First-principles data

## amorphous In-Zn mixed oxide with a molar In-to-Zn ratio of 1:5, Zn atom (bonded to 5 O; 3.66 Å from the defect) at an O vacancy (charge 0; the missing O was bonded to 1 In and 3 Zn; nearest metals In at 2.1 Å, Zn at 2.2 Å, Zn at 2.5 Å, Zn at 2.7 Å and Zn at 3.1 Å)
HSE06 on r2SCAN geometries results
remark: such values missed their lab check; a learned potential made the glass; it may ionize in a larger cell
⁶⁷Zn quadrupolar coupling constant C_Q: -21.9 MHz